Computed values

Compound; Space group; System; Method; ⁶⁹Ga quadrupole coupling constant [MHz]; η_EFG; Voronoi spin population of the atom [electrons]; PAW-sphere s spin population of the atom [electrons]; Site-projected net spin of p character (PAW sphere) [electrons]; Integrated d spin density inside the atomic PAW sphere [electrons]
wurtzite gallium mononitride; P63mc; Cd(Ga)-In(Ga), charge 0, spin 1/2, about Cs symmetry, nucleus: Ga with 4 N at 1.93 to 1.95 Å, 1.94 Å from the atom with the most spin; HSE; 12.2; 0.12; -0.008; -0.004; -0.009; 0.005